Calculated properties

N12-SX predicts that NaFeS3 (R-3) (+1% biaxial strain in the (0001) plane) has a theoretical band gap of 0.00 eV.
evGW0@r²SCAN predicts that Bi4MgO8 (P-1, No. 2) has a theoretical band gap of 2.30 eV.